Simulation summary

isolated slab with 6 metal-atom layers built from bulk non-polar Pbcn ZrO2 in the (100) orientation, indexed in a 5.0 × 5.6 × 5.2 Å basis, double-sided H2O adsorption, 2 per side per 29 Å² cell | r²SCAN+rVV10 (remark: not checked against measurements; the Pbcn crystal isn't quite a minimum) | effective coordination number in cation layer 1 (counted from the surface, mean of both faces): 6.1 | effective coordination number in cation layer 2 (counted from the surface, mean of both faces): 5.7 | effective coordination number in cation layer 3 (counted from the surface, mean of both faces): 5.7
free-standing (001) slab of monoclinic (P21/c) HfO2 with 6 cation layers, +1.5% equibiaxial strain, adsorbate-free | r²SCAN+rVV10 (remark: not checked against measurements) | effective coordination number in cation layer 1 (counted from the surface, mean of both faces): 4.9 | effective coordination number in cation layer 2 (counted from the surface, mean of both faces): 6.3 | effective coordination number in cation layer 3 (counted from the surface, mean of both faces): 6.6
free-standing (100) slab of monoclinic (P21/c) Hf0.5Zr0.5O2 with 3 cation layers, alternately stacked hafnium and zirconium planes, uncoated | r²SCAN+rVV10 (remark: not checked against measurements; it may have no barrier to the lower form; only metastable) | effective coordination number in cation layer 1 (counted from the face with the higher vacuum level): 5.3 | effective coordination number in cation layer 2 (counted from the face with the higher vacuum level): 6.6 | effective coordination number in cation layer 3 (counted from the face with the higher vacuum level): 4.5
freestanding anatase-phase (I41/amd) TiO2 nanosheet with (001) faces and 6 cation layers, (2×2) surface cell, 2 extra O in peroxide form per face per 57 Å² | r²SCAN+rVV10 (remark: not checked against measurements) | effective coordination number in cation layer 1 (counted from the surface, mean of both faces): 5.0 | effective coordination number in cation layer 2 (counted from the surface, mean of both faces): 6.0 | effective coordination number in cation layer 3 (counted from the surface, mean of both faces): 6.0